Simulation summary

the aqueous cleavage of the Si-N bond of Si(NH2)2(OH)-NHSiH3 (a cluster model of silicon nitride) by H2F3⁻ (3 further explicit waters, etchant at 1 mol/L, associative path) was studied in r2SCAN-D4/SMD//B3LYP-D4 (remark: this method missed its lab check; the change with temperature is unreliable; probably overstates the barrier, as another protonated group would leave first; ωB97M-V's Si-N barriers are far below those from measured etch rates), where its per-bond log10 TST rate (rate in s⁻¹) for 1 M etchant at T = 80 °C equals 6.6.
the aqueous cleavage of the Si-O bond of SiF3-OH by acid hydrolysis with H3O⁺ (3 further explicit waters, etchant at 1 mol/L, associative path) was studied in DLPNO-CCSD(T)/CBS//B3LYP-D4 plus ωB97M-V/SMD solvation (remark: this method missed its lab check; the change with temperature is unreliable; probably too high, as the hydronium must stay beside the bond), where its per-bond log10 TST rate (rate in s⁻¹) for 1 M etchant at T = 80 °C equals -1.2 and its per-bond log10 TST rate (rate in s⁻¹) for 1 M etchant at T = 160 °C equals -0.7.
Within ωB97M-V/C-PCM//B3LYP-D4, the aqueous VO(OH)₂-OVO(OH)₂ + F⁻ reaction (V–O cleavage, V₂O₅ cluster model) (3 additional explicit waters, etchant concentration 1 mol/L, via initial coordination of the entering group to the metal) (remark: this method missed its lab check; the change with temperature is unreliable; the metal has fewer neighbors than in many solids, so may react far more easily than its film; the metal may hold too few waters; ωB97M-V's barriers on metals are below measured ones; forms with a further bridge, which can be much lower, were left out) is found to have a per-bond log10 TST rate (rate in s⁻¹) for 1 M etchant at T = 80 °C of 6.9.
Within ωB97M-V/C-PCM//B3LYP-D4, the aqueous cleavage of the Ga-O bond of Ga(OH)2(H2O)-OSn(OH)3 (a cluster model of an oxide of In, Ga, Zn or Sn, such as IGZO or ITO) by HF2⁻ (3 further explicit waters, etchant at 1 mol/L, a path on which the metal first binds the new group) (remark: this method missed its lab check; the change with temperature is unreliable; the metal has fewer neighbors than in many solids, so may react far more easily than its film; the metal may hold too few waters; ωB97M-V's barriers on metals are below measured ones; forms with a further bridge, which can be much lower, were left out) is found to have a per-bond log10 TST rate (rate in s⁻¹) for 1 M etchant at T = 80 °C of 9.6.
the wet-etch step in which aqueous OH⁻ breaks the Si-H bond in silicon native oxide (modeled as the cluster Si(OSiH₃)₃-H) (microsolvated by 3 extra waters, 1 mol/L etchant, associative route) was studied in r2SCAN-D4/SMD//B3LYP-D4 (remark: this method missed its lab check; the change with temperature is unreliable), where its per-bond log10 TST rate (rate in s⁻¹) for 1 M etchant at T = 80 °C equals 5.3.
Si-O bond cleavage in Si(OH)F₂-OH by H₃PO₄ in aqueous solution (microsolvated by 3 extra waters, 1 mol/L etchant, associative route) was studied in LC-ωPBE-D3(BJ)/SMD//B3LYP-D4 (remark: this method missed its lab check; the change with temperature is unreliable), where its per-bond log10 TST rate (rate in s⁻¹) for 1 M etchant at T = 80 °C equals 5.5 and its per-bond log10 TST rate (rate in s⁻¹) for 1 M etchant at T = 160 °C equals 4.9.
wet-chemical oxidation of the Ge-H bond in Ge(GeH₃)(OH)₂-H (cluster model for Ge) with an aqueous H₂O₂ solution (oxidation by a one-step mechanism, 1 mol dm⁻³ etchant, 3 explicit water molecules added) was studied in LC-ωPBE-D3(BJ)/SMD//B3LYP-D4 (remark: this method missed its lab check; the change with temperature is unreliable; B3LYP-D4 and ωB97M-V disagree, so the saddle may be misplaced; ωB97M-V's barriers for Ge and SiGe are far above those from measured etch rates), where its per-bond log10 TST rate (rate in s⁻¹) for 1 M etchant at T = 80 °C equals -16.5.
Within DLPNO-CCSD(T)/CBS//B3LYP-D4 plus ωB97M-V/SMD solvation, the aqueous oxidation of the Si-H bond of SiH(SiH3)2-H (a cluster model of silicon) by H2O2 with H3O⁺ (+3 explicit H2O, [preassociated etchant] = 1 M, one-step oxidation) (remark: this method missed its lab check; the change with temperature is unreliable) is found to have a decadic logarithm of the Eyring–Polanyi rate per bond in s⁻¹ at 80 °C with the pre-formed etchant complex at 1 mol dm⁻³ of -8.0.
the breaking of the Si-N bond by H₂PO₄⁻(aq) in SiN_x modeled as the cluster Si(NH₂)₃-NHSiH₃ (microsolvated by 3 extra waters, 1 mol/L etchant, associative route) was studied in PBE0-D3(BJ)/SMD//B3LYP-D4 (remark: this method missed its lab check; the change with temperature is unreliable; probably overstates the barrier, as another protonated group would leave first; ωB97M-V's Si-N barriers are far below those from measured etch rates), where its per-bond log10 TST rate (rate in s⁻¹) for 1 M etchant at T = 80 °C equals 5.8 and its per-bond log10 TST rate (rate in s⁻¹) for 1 M etchant at T = 160 °C equals 6.1.
Within PBE0-D3(BJ)/SMD//B3LYP-D4, the aqueous Ge(OH)₃-SnH₃ + F⁻ reaction (Ge–Sn cleavage, GeSn cluster model) (microsolvated by 3 extra waters, 1 mol/L etchant, associative route) (remark: this method missed its lab check; the change with temperature is unreliable) is found to have a per-bond log10 TST rate (rate in s⁻¹) for 1 M etchant at T = 80 °C of -5.2.
Within r2SCAN-D4/SMD//B3LYP-D4, the aqueous cleavage of the Si-N bond of Si(NH2)3-NHSiF3 (a cluster model of silicon nitride) by H3PO4 (3 further explicit waters, etchant at 1 mol/L, associative path) (remark: this method missed its lab check; the change with temperature is unreliable; probably overstates the barrier, as another protonated group would leave first; ωB97M-V's Si-N barriers are far below those from measured etch rates) is found to have a per-bond log10 TST rate (rate in s⁻¹) for 1 M etchant at T = 80 °C of -4.2 and a per-bond log10 TST rate (rate in s⁻¹) for 1 M etchant at T = 160 °C of -1.2.
the aqueous cleavage of the Ge-Sn bond of GeH3-SnH3 (a cluster model of GeSn) by water (3 further explicit waters, in pure water, direct path with no adduct) was studied in PBE0-D3(BJ)/SMD//B3LYP-D4 (remark: this method missed its lab check; the change with temperature is unreliable), where its log10 of the pseudo-first-order Eyring rate constant per bond in s⁻¹ at 80 °C in pure water equals -8.2 and its log10 of the pseudo-first-order Eyring rate constant per bond in s⁻¹ at 160 °C in pure water equals -5.5.